Simulation summary

formula & system & theory & remark & result \\
\hline
clean Cu(111) surface & one impact of a neutral 25 eV F atom, arriving at 90° to the surface plane, directed at a point 0.1 Å from the highest copper atom, line of approach 0.10 Å from top Cu and 1.36 Å from Cu 2.1 Å down from the top, target at 0 K, depths beneath the host's outermost atom, negative toward the vacuum & r2SCAN molecular dynamics & the pseudopotentials make the closest collision's repulsion too low; one trajectory, not a mean & E_kin of the slab at 575.2 fs 3.76 eV \\
bare amorphous Al2O3 & one impact of a neutral 35 eV Ar atom, incident along the normal, aimed at a point 0.1 Å from the highest atom, which is O, on a line that passes 0.10 Å from O at the top and 1.49 Å from Al 0.5 Å below the top, slab at 0 K, depths below the host's highest atom, negative above it & r2SCAN molecular dynamics & the total energy wasn't well conserved; one trajectory, not a mean; a learned potential made the glass & E_kin of the slab at 363.8 fs 8.88 eV \\
initially adsorbate-free p(2×2) asymmetric-dimer Si(100) slab with F added at an areal density of 13.5 nm⁻² & one impact of a neutral 25 eV Ne atom, normal incidence (θ = 0°), target point 0.1 Å from the highest Si atom, passing 1.30 Å from F 0.8 Å above the top and 1.50 Å from F 0.6 Å above the top, slab held at 0 K, depth below the uppermost host atom (negative values above it) & r2SCAN molecular dynamics & one trajectory, not a mean & E_kin of the slab at 34.4 fs 11.76 eV; E_kin of the slab at 43.4 fs 12.81 eV; E_kin of the slab at 52.3 fs 10.06 eV; E_kin of the slab at 61.2 fs 6.60 eV; E_kin of the slab at 70.1 fs 5.56 eV; E_kin of the slab at 110.9 fs 5.94 eV \\
bare amorphous InGaZnO4 & one impact of a neutral 15 eV Ar atom, incident along the normal, on a line that passes 0.86 Å from O 2.0 Å below the top and 1.02 Å from Zn 2.0 Å below the top, slab at 0 K, depths below the host's highest atom, negative above it & r2SCAN molecular dynamics & the total energy wasn't well conserved; one trajectory, not a mean; a learned potential made the glass & E_kin of the slab at 1.3 fs 0.00 eV; E_kin of the slab at 8.9 fs 0.00 eV; E_kin of the slab at 16.6 fs 0.00 eV; E_kin of the slab at 24.4 fs 0.18 eV; E_kin of the slab at 34.2 fs 3.33 eV; E_kin of the slab at 38.6 fs 5.17 eV \\